{"formula": "orthorhombic LiMnO4 (lithium permanganate)", "sg": "Cmcm", "xc": "r²SCAN", "G [GPa]": 23, "elastic modulus (E) [GPa]": 56}